formula	space group	case	theory	remark	result
TiSeTe	-	2D form, in the HfSeTe lattice	DFT (PBEsol)	doubtful	density of electronic states g(E) within roughly 0.2 eV on either side of the Fermi level 0.278 states/eV per atom
SnTiHf<sub>2</sub>S<sub>8</sub>	-	2D form	DFT (PBE)	-	calculated lowest direct bandgap 0.670 eV
InN	No. 187	-	GFN1-xTB (tight binding)	doubtful: the cell is unstable against strain in DFT	shear modulus (VRH average) 23.12 GPa; Young's modulus (Voigt–Reuss–Hill average) 64.69 GPa; Poisson's ratio from the Hill-averaged bulk and shear moduli 0.399
Pt2PdNiSi4	Pm	-	DFT (LDA)	-	density of electronic states g(E) within roughly 0.2 eV on either side of the Fermi level 0.279 states/eV per atom